Computed values

Calculations on trigonal Zr₂SnSSe₅ (space group P3m1, no. 156) with r²SCAN+D3(BJ) (remark: without LO-TO splitting) yield a highest zone-center phonon of 312 cm-1.